Calculated properties

crystal  space group  system  method  remark  result
fluorite-type CoSi2  Fm-3m  +4.5% [001]/[110] shear strain  DFT (LDA)  -  lowest ω_opt(Γ) (< 0 if imaginary) 330.7 1/cm
CaNi5SrZn5  Cmm2  under uniaxial strain of +1.5% in the [100] direction  MACE-MPA-0 (machine-learned potential)  -  cell volume per atom 16.1 Å^3/atom
ordered MgS0.5Se0.5  P-4m2  under uniaxial strain of +1% in the [110] direction  WC  -  calculated minimum vertical band gap 2.672 eV
Cu8O2SSe  F-43m  biaxially strained by -1% in the (001) plane  DFT-PBEsol  -  density ρ 5.534 g/cm3; nearest-neighbor distance averaged over all atoms 1.888 Å; shortest bond length from O to its first coordination sphere 1.809 Å; maximum first-shell O–neighbour separation r_max 1.861 Å; ε⊥ (normal to the (001) plane) 1.850 %
CGe3  P21/m  -  DFT-PBE  -  near-Fermi-level density of states (DOS, window half-width ≈ 0.2 eV) 0.188 states/eV per atom
Ag3Ir2LiO6  C2/m  under uniaxial strain of -3% in the [010] direction  DFT (r2SCAN)  -  calculated band-gap energy 0.00 eV
AlSbSeTe2  -  sheet  DFT-PBEsol  doubtful  E_vac − E_CBM 4.00 eV
Cu3InO7Sr2  Pmmm  2 GPa  PBEsol+D3(BJ)+U  -  near-Fermi-level density of states (DOS, window half-width ≈ 0.4 eV) 0.257 states/eV per atom
BiFe2P  P-6m2  5 GPa  DFT-PBE  -  nearest-neighbor distance averaged over all atoms 2.389 Å
BaO6PbTi2  Pmm2  -  DFT-PBEsol  -  lattice constant a 3.935 Å; length of lattice vector b 7.856 Å; cell length c 4.090 Å; density ρ 7.043 g/cm3; nearest-neighbor distance averaged over all atoms 2.043 Å; shortest bond length from Pb to its first coordination sphere 2.515 Å
Al2In4N3Sb3  Cm  -  DFT-PBEsol  doubtful: it includes the strain energy of another functional's geometry  formation energy from the elements -0.06 eV/atom
ordered PtNiGe0.5Si0.5  Cm  -  DFT-PBEsol  -  average distance from the Ni site to its 10 nearest neighbors 2.604 Å